DFT results

formula & space group & case & experiment & functional & remark & K$_0$ [GPa] \\
\hline
As4Se4IBr3 & Cm & - & - & rVV10 & - & 24 \\
HfTaPt$_{10}$ & C2/m & - & - & MACE-MPA-0 (machine-learned potential) & - & 242 \\
Ti$_2$TaVC$_4$ & R$\bar{3}$m & - & - & PBEsol & - & 298 \\
CaRhP & P6$_3$/mmc & - & - & PET-OMat-S (machine-learned potential) & - & 95 \\
RbCa$_2$O$_6$I & R$\bar{3}$ & - & - & SevenNet-l3i5 (machine-learned potential) & - & 61 \\
cubic BaF2 & Fm-3m & started as fluorite & bulk modulus = 56.4 GPa (single crystal, 298 K, from single-crystal elastic constants) & PET-OMAD-S (machine-learned potential) & - & 64 \\
WVTiC3 & P-6 & - & - & HSE06 & - & 288 \\
MgPb2SnS4 & C2/m & - & - & PBEsol & - & 61 \\
PtSiS & Pca21 & - & - & PBEsol & - & 165 \\
Bi$_3$SbS$_4$Br$_4$ & P1 & - & - & HSE06+D3(BJ) & - & 27 \\
RuRhInSn & F$\bar{4}$3m & - & - & HSE06 & - & 185 \\
TaRh$_5$ & Cmmm & - & - & HSE06 & - & 284 \\
Cu2NiPt & P4/mmm & - & - & MACE-MPA-0 (machine-learned potential) & - & 165 \\
TaRu5Al4 & P4/mmm & - & - & PET-MAD-S 1.6 (machine-learned potential) & - & 204 \\
ordered HgSe$_{0.75}$Te$_{0.25}$ & P3m1 & - & - & Stillinger-Weber (force field) & - & 48 \\
BaCdO$_2$ & P3$_1$21 & - & - & MACE-MPA-0+D3(BJ) (machine-learned potential) & - & 72 \\
γ′-TiNi$_3$ & - & - & - & BEEF-vdW & - & 183 \\
Ca$_4$MgTe$_5$ & R$\bar{3}$m & - & - & PBEsol & - & 42 \\
Mg$_2$CdZn$_3$Te$_6$ & P3m1 & - & - & MACE-MPA-0+D3(BJ) (machine-learned potential) & - & 46 \\
Cu$_2$AuSbSe$_4$ & I$\bar{4}$2m & - & - & PET-OMat-S (machine-learned potential) & - & 59 \\
TaNi & P4/mmm & - & - & HSE06 & - & 220 \\
Cd3IrAu2 & P4/mmm & - & - & MACE-MPA-0 (machine-learned potential) & doubtful: it relaxed to a cell whose proportions differ from the given one's by over 8% & 105 \\
TiSi3C4 & Pmm2 & - & - & PBEsol & - & 205 \\
Ba$_2$Sc$_2$P$_2$C & I4/mmm & - & - & SevenNet-l3i5 (machine-learned potential) & doubtful: it relaxed to a cell whose proportions differ from the given one's by over 8% & 45 \\
Ni$_2$AuSi & P4/mmm & - & - & HSE06 & - & 199 \\
TiNbCu$_6$ & P4/mmm & - & - & SevenNet-0 (machine-learned potential) & - & 149 \\
Zn$_3$Mg$_3$Se$_5$Te & P3m1 & - & - & PBEsol & - & 52 \\
BiInF$_6$ & R$\bar{3}$ & - & - & PET-MAD-S 1.6 (machine-learned potential) & doubtful: it relaxed to a cell whose proportions differ from the given one's by over 8% & 17 \\
KLi$_2$P & Fm$\bar{3}$m & - & - & PET-OMat-S+D3(BJ) (machine-learned potential) & - & 37 \\
Ca$_2$CdAl$_7$ & P4mm & - & - & PBEsol & - & 59 \\
VTiSn$_2$C$_4$ & P3m1 & - & - & PET-OMat-S (machine-learned potential) & - & 138 \\
SrAu$_3$Ag$_2$ & P6/mmm & - & - & PBEsol & - & 100 \\